First-principles data

| formula | symmetry | system | theory | remark | top zone-centre optical mode [cm^-1] |
|---|---|---|---|---|---|
| TiFe2Co2Au | Imm2, no. 44 | ε_biax = +1% in the (001) plane | CHGNet 0.3.0 (machine-learned potential) | without LO-TO splitting | 253 |